Computed values

[Stillinger-Weber (force field)] ordered Cd0.5Hg0.5S (space group Pmn2_1, no. 31), (100) surface plane, 8.5 Å film: E_surf = 0.79 J/m²
[PBE+D4] Al5P2As3 (space group R3m), (11-20) surface, 8.0 Å film (remark: doubtful: it includes the strain energy of another functional's geometry): E_surf = 1.01 J/m²
[MACE-MPA-0 (machine-learned potential)] zincite (ZnO), (10-10) surface plane, 8.4 Å film: E_surf = 0.88 J/m²
[rSCAN] cubic Li2S, (110) surface plane, 4.0 Å film: E_surf = 0.53 J/m²
[GGA-PBE] ordered Sc0.5In0.5N (space group P4/mmm, no. 123), (110) surface plane, 6.9 Å film: E_surf = 0.89 J/m²
[DFT-LDA] Fe3CoB2 (space group Fmm2, no. 42), (110) surface plane, 3.5 Å film: E_surf = 3.35 J/m²
[SCAN] SrB6 (space group Pm-3m), (110) surface, 8.9 Å film (remark: doubtful: it includes the strain energy of another functional's geometry): E_surf = 3.08 J/m²
[r²SCAN+rVV10] half-Heusler NbFeSb, (110) surface plane, 4.2 Å film (remark: doubtful): E_surf = 2.22 J/m²
[PET-OMat-S (machine-learned potential)] MnFe2Co (space group Imm2, no. 44), (010) surface plane, 4.0 Å film: E_surf = 2.36 J/m²
[optB88-vdW] PdSeS (space group Pca21), (010) surface, 5.7 Å film (remark: doubtful: it includes the strain energy of another functional's geometry): E_surf = 0.84 J/m²
[DFT-LDA] B2 CoFe (space group Pm-3m), (110) surface, 12.1 Å film (remark: doubtful: it includes the strain energy of another functional's geometry): E_surf = 2.75 J/m²
[LDA (VWN)] hcp Ru (space group P6_3/mmc, no. 194), (10-10) surface plane, 4.7 Å film (remark: doubtful: it includes the strain energy of another functional's geometry): E_surf = 3.40 J/m²